{"formula": "vitreous GeSe", "case": "reaction Ge-Se + H2 → Ge-H + H-Se of one molecule with one Ge-Se bond, at one 2.4 Å bond picked as typical, with the attacked Ge bonded to 2 Se and 2 Ge, and the leaving Se to 2 Ge at an angle of 96° to the bond, in the product", "xc": "r²SCAN+rVV10", "remark": "a learned potential made the glass", "Bader effective charge of the Ge being attacked [e]": 0.50, "Bader charge on the leaving Se atom [e]": -0.31, "Bader charge q of the attacking H from the incoming molecule [e]": -0.29, "Bader charge of the transferred hydrogen [e]": 0.02}